ωB97X run on triclinic Ag2 Ba1 Se3 Sn1 Te1 in P1 finished: threshold energy for strong absorption (10 per micrometer) = 6.439 eV, reflectance at 589 nm = 13.03 %, real part of the complex refractive index at 589 nm = 2.130, absorption index k at 589 nm = 0.000, real part of the complex refractive index at 193 nm = 2.932, absorption index k at 193 nm = 0.141